a-HfO2 slab with 6.7 surface OH per nm², reaction O-H* + HfCpCl3 → O-Hf(C5H5)Cl2* + HCl (HfCpCl3 = trichloro(cyclopentadienyl)hafnium) at a full inhibitor layer of butanethiol (bound by BuSH + OH* → C4H9S* + H2O; 3.3 per nm²), less one molecule per cell,, A = 1.19 nm², P = 10 Pa; transition-state theory on HSE06-D3(BJ)//r²SCAN+rVV10 (remark: not checked against measurements; one patch of a glass that a learned potential made; with estimated vibrations); log10 of the net rate per site in s⁻¹, ignoring competing reactions (150 °C): 1.3; log10 of the net rate per site in s⁻¹, ignoring competing reactions (250 °C): 3.4; log10 of the net rate per site in s⁻¹, ignoring competing reactions (350 °C): 3.9